Relaxed structures from a DFT study of an ordered alloy with Zr on 1 of 8 Ti sites in TiN (Fm-3m); neutral Ti7ZrN8 cell of symmetry Fm-3m, in tension along [100]

They can include metastable forms, forms that only their symmetry keeps from distorting, and reference structures, such as a clean host or a free molecule. Many lattices were held, and may come from another functional.

The crystal with its guest (Ti7ZrN8), relaxed in r2SCAN with the lattice free:
{"group": "Fm-3m", "cell": {"a": 8.567}, "sites": [["N", "8c", 0.25, 0.25, 0.25], ["N", "24e", 0, 0, 0.2562], ["Ti", "4b", 0, 0, 0.5], ["Ti", "24d", 0, 0.25, 0.25], ["Zr", "4a", 0, 0, 0]]}

The crystal with its guest (Ti7ZrN8), relaxed in r2SCAN with its tensile strain held at 1% and its other strains free:
{"group": "I4/mmm", "cell": {"a": 6.047, "c": 8.653}, "sites": [["N", "4d", 0, 0.5, 0.25], ["N", "4e", 0, 0, 0.2559], ["N", "8h", 0.2437, 0.2437, 0.5], ["Ti", "2b", 0, 0, 0.5], ["Ti", "4c", 0, 0.5, 0], ["Ti", "8f", 0.25, 0.25, 0.25], ["Zr", "2a", 0, 0, 0]]}

The crystal with its guest (Ti7ZrN8), relaxed in r2SCAN with its tensile strain held at 2.5% and its other strains free:
{"group": "I4/mmm", "cell": {"a": 6.031, "c": 8.782}, "sites": [["N", "4d", 0, 0.5, 0.25], ["N", "4e", 0, 0, 0.2554], ["N", "8h", 0.2436, 0.2436, 0.5], ["Ti", "2b", 0, 0, 0.5], ["Ti", "4c", 0, 0.5, 0], ["Ti", "8f", 0.25, 0.25, 0.25], ["Zr", "2a", 0, 0, 0]]}

The crystal with its guest (Ti7ZrN8), relaxed in r2SCAN with its tensile strain held at 5% and its other strains free:
{"group": "I4/mmm", "cell": {"a": 6.008, "c": 8.996}, "sites": [["N", "4d", 0, 0.5, 0.25], ["N", "4e", 0, 0, 0.2544], ["N", "8h", 0.2435, 0.2435, 0.5], ["Ti", "2b", 0, 0, 0.5], ["Ti", "4c", 0, 0.5, 0], ["Ti", "8f", 0.25, 0.25, 0.25], ["Zr", "2a", 0, 0, 0]]}

The crystal with its guest (Ti7ZrN8), relaxed in r2SCAN with its tensile strain held at 7.5% and its other strains free:
{"group": "I4/mmm", "cell": {"a": 5.988, "c": 9.21}, "sites": [["N", "4d", 0, 0.5, 0.25], ["N", "4e", 0, 0, 0.2533], ["N", "8h", 0.2433, 0.2433, 0.5], ["Ti", "2b", 0, 0, 0.5], ["Ti", "4c", 0, 0.5, 0], ["Ti", "8f", 0.25, 0.25, 0.25], ["Zr", "2a", 0, 0, 0]]}

The crystal with its guest (Ti7ZrN8), relaxed in r2SCAN with its tensile strain held at 10% and its other strains free:
{"group": "I4/mmm", "cell": {"a": 5.97, "c": 9.424}, "sites": [["N", "4d", 0, 0.5, 0.25], ["N", "4e", 0, 0, 0.2521], ["N", "8h", 0.2432, 0.2432, 0.5], ["Ti", "2b", 0, 0, 0.5], ["Ti", "4c", 0, 0.5, 0], ["Ti", "8f", 0.25, 0.25, 0.25], ["Zr", "2a", 0, 0, 0]]}

The crystal with its guest (Ti7ZrN8), relaxed in r2SCAN with its tensile strain held at 12.5% and its other strains free:
{"group": "I4/mmm", "cell": {"a": 5.948, "c": 9.638}, "sites": [["N", "4d", 0, 0.5, 0.25], ["N", "4e", 0, 0, 0.2509], ["N", "8h", 0.2431, 0.2431, 0.5], ["Ti", "2b", 0, 0, 0.5], ["Ti", "4c", 0, 0.5, 0], ["Ti", "8f", 0.25, 0.25, 0.25], ["Zr", "2a", 0, 0, 0]]}

The crystal with its guest (Ti7ZrN8), relaxed in r2SCAN with its tensile strain held at 17.5% and its other strains free:
{"group": "I4/mmm", "cell": {"a": 5.909, "c": 10.067}, "sites": [["N", "4d", 0, 0.5, 0.25], ["N", "4e", 0, 0, 0.2481], ["N", "8h", 0.2428, 0.2428, 0.5], ["Ti", "2b", 0, 0, 0.5], ["Ti", "4c", 0, 0.5, 0], ["Ti", "8f", 0.25, 0.25, 0.25], ["Zr", "2a", 0, 0, 0]]}

The crystal with its guest (Ti7ZrN8), relaxed in r2SCAN with its tensile strain held at 20% and its other strains free:
{"group": "I4/mmm", "cell": {"a": 5.894, "c": 10.281}, "sites": [["N", "4d", 0, 0.5, 0.25], ["N", "4e", 0, 0, 0.2465], ["N", "8h", 0.2427, 0.2427, 0.5], ["Ti", "2b", 0, 0, 0.5], ["Ti", "4c", 0, 0.5, 0], ["Ti", "8f", 0.25, 0.25, 0.25], ["Zr", "2a", 0, 0, 0]]}

The crystal with its guest (Ti7ZrN8), relaxed in r2SCAN with its tensile strain held at 15% and its other strains free:
{"group": "I4/mmm", "cell": {"a": 5.929, "c": 9.853}, "sites": [["N", "4d", 0, 0.5, 0.25], ["N", "4e", 0, 0, 0.2494], ["N", "8h", 0.2429, 0.2429, 0.5], ["Ti", "2b", 0, 0, 0.5], ["Ti", "4c", 0, 0.5, 0], ["Ti", "8f", 0.25, 0.25, 0.25], ["Zr", "2a", 0, 0, 0]]}

The crystal with its guest (Ti7ZrN8), relaxed in PBEsol with the lattice free:
{"group": "Fm-3m", "cell": {"a": 8.51}, "sites": [["N", "8c", 0.25, 0.25, 0.25], ["N", "24e", 0, 0, 0.2564], ["Ti", "4b", 0, 0, 0.5], ["Ti", "24d", 0, 0.25, 0.25], ["Zr", "4a", 0, 0, 0]]}

The crystal with its guest (Ti7ZrN8), relaxed in PBEsol with its tensile strain held at 1% and its other strains free:
{"group": "I4/mmm", "cell": {"a": 6.008, "c": 8.595}, "sites": [["N", "4d", 0, 0.5, 0.25], ["N", "4e", 0, 0, 0.2561], ["N", "8h", 0.2435, 0.2435, 0.5], ["Ti", "2b", 0, 0, 0.5], ["Ti", "4c", 0, 0.5, 0], ["Ti", "8f", 0.25, 0.25, 0.25], ["Zr", "2a", 0, 0, 0]]}

The crystal with its guest (Ti7ZrN8), relaxed in PBEsol with its tensile strain held at 2.5% and its other strains free:
{"group": "I4/mmm", "cell": {"a": 5.993, "c": 8.723}, "sites": [["N", "4d", 0, 0.5, 0.25], ["N", "4e", 0, 0, 0.2556], ["N", "8h", 0.2434, 0.2434, 0.5], ["Ti", "2b", 0, 0, 0.5], ["Ti", "4c", 0, 0.5, 0], ["Ti", "8f", 0.25, 0.25, 0.25], ["Zr", "2a", 0, 0, 0]]}

The crystal with its guest (Ti7ZrN8), relaxed in PBEsol with its tensile strain held at 5% and its other strains free:
{"group": "I4/mmm", "cell": {"a": 5.971, "c": 8.936}, "sites": [["N", "4d", 0, 0.5, 0.25], ["N", "4e", 0, 0, 0.2547], ["N", "8h", 0.2432, 0.2432, 0.5], ["Ti", "2b", 0, 0, 0.5], ["Ti", "4c", 0, 0.5, 0], ["Ti", "8f", 0.25, 0.25, 0.25], ["Zr", "2a", 0, 0, 0]]}

The crystal with its guest (Ti7ZrN8), relaxed in PBEsol with its tensile strain held at 7.5% and its other strains free:
{"group": "I4/mmm", "cell": {"a": 5.953, "c": 9.149}, "sites": [["N", "4d", 0, 0.5, 0.25], ["N", "4e", 0, 0, 0.2537], ["N", "8h", 0.2431, 0.2431, 0.5], ["Ti", "2b", 0, 0, 0.5], ["Ti", "4c", 0, 0.5, 0], ["Ti", "8f", 0.25, 0.25, 0.25], ["Zr", "2a", 0, 0, 0]]}

The crystal with its guest (Ti7ZrN8), relaxed in PBEsol with its tensile strain held at 10% and its other strains free:
{"group": "I4/mmm", "cell": {"a": 5.934, "c": 9.361}, "sites": [["N", "4d", 0, 0.5, 0.25], ["N", "4e", 0, 0, 0.2526], ["N", "8h", 0.243, 0.243, 0.5], ["Ti", "2b", 0, 0, 0.5], ["Ti", "4c", 0, 0.5, 0], ["Ti", "8f", 0.25, 0.25, 0.25], ["Zr", "2a", 0, 0, 0]]}

The crystal with its guest (Ti7ZrN8), relaxed in PBEsol with its tensile strain held at 12.5% and its other strains free:
{"group": "I4/mmm", "cell": {"a": 5.915, "c": 9.574}, "sites": [["N", "4d", 0, 0.5, 0.25], ["N", "4e", 0, 0, 0.2514], ["N", "8h", 0.2429, 0.2429, 0.5], ["Ti", "2b", 0, 0, 0.5], ["Ti", "4c", 0, 0.5, 0], ["Ti", "8f", 0.25, 0.25, 0.25], ["Zr", "2a", 0, 0, 0]]}

The crystal with its guest (Ti7ZrN8), relaxed in PBEsol with its tensile strain held at 15% and its other strains free:
{"group": "I4/mmm", "cell": {"a": 5.894, "c": 9.787}, "sites": [["N", "4d", 0, 0.5, 0.25], ["N", "4e", 0, 0, 0.2501], ["N", "8h", 0.2429, 0.2429, 0.5], ["Ti", "2b", 0, 0, 0.5], ["Ti", "4c", 0, 0.5, 0], ["Ti", "8f", 0.25, 0.25, 0.25], ["Zr", "2a", 0, 0, 0]]}

The crystal with its guest (Ti7ZrN8), relaxed in PBEsol with its tensile strain held at 17.5% and its other strains free:
{"group": "I4/mmm", "cell": {"a": 5.877, "c": 10.0}, "sites": [["N", "4d", 0, 0.5, 0.25], ["N", "4e", 0, 0, 0.2486], ["N", "8h", 0.2427, 0.2427, 0.5], ["Ti", "2b", 0, 0, 0.5], ["Ti", "4c", 0, 0.5, 0], ["Ti", "8f", 0.25, 0.25, 0.25], ["Zr", "2a", 0, 0, 0]]}

The crystal with its guest (Ti7ZrN8), relaxed in PBEsol with its tensile strain held at 20% and its other strains free:
{"group": "I4/mmm", "cell": {"a": 5.862, "c": 10.212}, "sites": [["N", "4d", 0, 0.5, 0.25], ["N", "4e", 0, 0, 0.2469], ["N", "8h", 0.2426, 0.2426, 0.5], ["Ti", "2b", 0, 0, 0.5], ["Ti", "4c", 0, 0.5, 0], ["Ti", "8f", 0.25, 0.25, 0.25], ["Zr", "2a", 0, 0, 0]]}

The crystal with its guest (Ti7ZrN8), relaxed in PBEsol with its tensile strain held at 13.75% and its other strains free:
{"group": "I4/mmm", "cell": {"a": 5.905, "c": 9.681}, "sites": [["N", "4d", 0, 0.5, 0.25], ["N", "4e", 0, 0, 0.2506], ["N", "8h", 0.2429, 0.2429, 0.5], ["Ti", "2b", 0, 0, 0.5], ["Ti", "4c", 0, 0.5, 0], ["Ti", "8f", 0.25, 0.25, 0.25], ["Zr", "2a", 0, 0, 0]]}

The crystal with its guest (Ti7ZrN8), relaxed in RPBE with the lattice free:
{"group": "Fm-3m", "cell": {"a": 8.648}, "sites": [["N", "8c", 0.25, 0.25, 0.25], ["N", "24e", 0, 0, 0.2559], ["Ti", "4b", 0, 0, 0.5], ["Ti", "24d", 0, 0.25, 0.25], ["Zr", "4a", 0, 0, 0]]}

The crystal with its guest (Ti7ZrN8), relaxed in RPBE with its tensile strain held at 1% and its other strains free:
{"group": "I4/mmm", "cell": {"a": 6.104, "c": 8.734}, "sites": [["N", "4d", 0, 0.5, 0.25], ["N", "4e", 0, 0, 0.2556], ["N", "8h", 0.244, 0.244, 0.5], ["Ti", "2b", 0, 0, 0.5], ["Ti", "4c", 0, 0.5, 0], ["Ti", "8f", 0.25, 0.25, 0.25], ["Zr", "2a", 0, 0, 0]]}

The crystal with its guest (Ti7ZrN8), relaxed in RPBE with its tensile strain held at 2.5% and its other strains free:
{"group": "I4/mmm", "cell": {"a": 6.088, "c": 8.864}, "sites": [["N", "4d", 0, 0.5, 0.25], ["N", "4e", 0, 0, 0.2551], ["N", "8h", 0.2439, 0.2439, 0.5], ["Ti", "2b", 0, 0, 0.5], ["Ti", "4c", 0, 0.5, 0], ["Ti", "8f", 0.25, 0.25, 0.25], ["Zr", "2a", 0, 0, 0]]}

The crystal with its guest (Ti7ZrN8), relaxed in RPBE with its tensile strain held at 5% and its other strains free:
{"group": "I4/mmm", "cell": {"a": 6.064, "c": 9.08}, "sites": [["N", "4d", 0, 0.5, 0.25], ["N", "4e", 0, 0, 0.2541], ["N", "8h", 0.2437, 0.2437, 0.5], ["Ti", "2b", 0, 0, 0.5], ["Ti", "4c", 0, 0.5, 0], ["Ti", "8f", 0.25, 0.25, 0.25], ["Zr", "2a", 0, 0, 0]]}

The crystal with its guest (Ti7ZrN8), relaxed in RPBE with its tensile strain held at 7.5% and its other strains free:
{"group": "I4/mmm", "cell": {"a": 6.043, "c": 9.297}, "sites": [["N", "4d", 0, 0.5, 0.25], ["N", "4e", 0, 0, 0.253], ["N", "8h", 0.2436, 0.2436, 0.5], ["Ti", "2b", 0, 0, 0.5], ["Ti", "4c", 0, 0.5, 0], ["Ti", "8f", 0.25, 0.25, 0.25], ["Zr", "2a", 0, 0, 0]]}

The crystal with its guest (Ti7ZrN8), relaxed in RPBE with its tensile strain held at 10% and its other strains free:
{"group": "I4/mmm", "cell": {"a": 6.022, "c": 9.513}, "sites": [["N", "4d", 0, 0.5, 0.25], ["N", "4e", 0, 0, 0.2518], ["N", "8h", 0.2434, 0.2434, 0.5], ["Ti", "2b", 0, 0, 0.5], ["Ti", "4c", 0, 0.5, 0], ["Ti", "8f", 0.25, 0.25, 0.25], ["Zr", "2a", 0, 0, 0]]}

The crystal with its guest (Ti7ZrN8), relaxed in RPBE with its tensile strain held at 15% and its other strains free:
{"group": "I4/mmm", "cell": {"a": 5.978, "c": 9.945}, "sites": [["N", "4d", 0, 0.5, 0.25], ["N", "4e", 0, 0, 0.2492], ["N", "8h", 0.2432, 0.2432, 0.5], ["Ti", "2b", 0, 0, 0.5], ["Ti", "4c", 0, 0.5, 0], ["Ti", "8f", 0.25, 0.25, 0.25], ["Zr", "2a", 0, 0, 0]]}

The crystal with its guest (Ti7ZrN8), relaxed in RPBE with its tensile strain held at 17.5% and its other strains free:
{"group": "I4/mmm", "cell": {"a": 5.961, "c": 10.161}, "sites": [["N", "4d", 0, 0.5, 0.25], ["N", "4e", 0, 0, 0.2477], ["N", "8h", 0.2431, 0.2431, 0.5], ["Ti", "2b", 0, 0, 0.5], ["Ti", "4c", 0, 0.5, 0], ["Ti", "8f", 0.25, 0.25, 0.25], ["Zr", "2a", 0, 0, 0]]}

The crystal with its guest (Ti7ZrN8), relaxed in RPBE with its tensile strain held at 12.5% and its other strains free:
{"group": "I4/mmm", "cell": {"a": 6.0, "c": 9.729}, "sites": [["N", "4d", 0, 0.5, 0.25], ["N", "4e", 0, 0, 0.2505], ["N", "8h", 0.2433, 0.2433, 0.5], ["Ti", "2b", 0, 0, 0.5], ["Ti", "4c", 0, 0.5, 0], ["Ti", "8f", 0.25, 0.25, 0.25], ["Zr", "2a", 0, 0, 0]]}
